V₃P (Pm3̄n, cubic)
functional: DFT-HSE06
longitudinal acoustic velocity (polycrystalline average): 8.265 km/s
S-wave velocity of the polycrystalline material: 4.818 km/s
Debye temperature from elastic constants: 695.1 K

La4Ni3PtZn2 (Cm)
functional: DFT-PBEsol
longitudinal acoustic velocity (polycrystalline average): 3.681 km/s
S-wave velocity of the polycrystalline material: 1.657 km/s
Debye temperature from elastic constants: 204.2 K

In6PSb2As3 (C2)
functional: DFT-PBEsol
longitudinal acoustic velocity (polycrystalline average): 3.915 km/s
S-wave velocity of the polycrystalline material: 2.109 km/s
Debye temperature from elastic constants: 226.4 K

V₃W₅ (Im3̄m, cubic)
functional: PET-MAD-S 1.6 (machine-learned potential)
longitudinal acoustic velocity (polycrystalline average): 4.774 km/s
S-wave velocity of the polycrystalline material: 2.510 km/s
Debye temperature from elastic constants: 339.0 K

Ti₃NbW₂Al₂ (I4mm, tetragonal)
functional: DFT-PBEsol
longitudinal acoustic velocity (polycrystalline average): 5.459 km/s
S-wave velocity of the polycrystalline material: 2.856 km/s
Debye temperature from elastic constants: 377.8 K

VNb₂CN₂ (Amm2, orthorhombic)
functional: DFT-PBEsol
longitudinal acoustic velocity (polycrystalline average): 8.755 km/s
S-wave velocity of the polycrystalline material: 5.102 km/s
Debye temperature from elastic constants: 779.5 K

Co₄Nb₃V (I4/mmm, tetragonal)
functional: DFT-PBEsol
longitudinal acoustic velocity (polycrystalline average): 5.904 km/s
S-wave velocity of the polycrystalline material: 2.664 km/s
Debye temperature from elastic constants: 380.0 K

La₂TeSeO₆F₂ (P1, triclinic)
functional: DFT-PBEsol
longitudinal acoustic velocity (polycrystalline average): 3.271 km/s
S-wave velocity of the polycrystalline material: 1.843 km/s
Debye temperature from elastic constants: 228.7 K

V₈MoWAl₂ (I4/mmm, tetragonal)
functional: DFT-PBEsol
longitudinal acoustic velocity (polycrystalline average): 6.010 km/s
S-wave velocity of the polycrystalline material: 2.819 km/s
Debye temperature from elastic constants: 395.1 K

ZrCo₄Sn (F4̄3m, cubic)
functional: MACE-MPA-0 (machine-learned potential)
longitudinal acoustic velocity (polycrystalline average): 5.138 km/s
S-wave velocity of the polycrystalline material: 2.464 km/s
Debye temperature from elastic constants: 345.0 K

CaCu₄Sn (F4̄3m, cubic)
functional: DFT-PBEsol
longitudinal acoustic velocity (polycrystalline average): 4.797 km/s
S-wave velocity of the polycrystalline material: 2.651 km/s
Debye temperature from elastic constants: 355.3 K

WMoGe2Si2 (Cm)
functional: DFT-PBEsol
longitudinal acoustic velocity (polycrystalline average): 6.754 km/s
S-wave velocity of the polycrystalline material: 4.242 km/s
Debye temperature from elastic constants: 575.8 K

InGa₄AlNP₅ (Cm, monoclinic)
functional: DFT-PBEsol
longitudinal acoustic velocity (polycrystalline average): 6.090 km/s
S-wave velocity of the polycrystalline material: 3.450 km/s
Debye temperature from elastic constants: 426.0 K

Dy₂CuAu (Fm3̄m, cubic)
functional: PET-OMat-S (machine-learned potential)
longitudinal acoustic velocity (polycrystalline average): 3.219 km/s
S-wave velocity of the polycrystalline material: 1.588 km/s
Debye temperature from elastic constants: 189.2 K

W2V3MoCr2 (I4mm)
functional: DFT-HSE06
longitudinal acoustic velocity (polycrystalline average): 5.861 km/s
S-wave velocity of the polycrystalline material: 2.761 km/s
Debye temperature from elastic constants: 388.2 K

YHfAg₄ (Cmmm, orthorhombic)
functional: DFT-PBEsol
longitudinal acoustic velocity (polycrystalline average): 4.059 km/s
S-wave velocity of the polycrystalline material: 2.018 km/s
Debye temperature from elastic constants: 252.0 K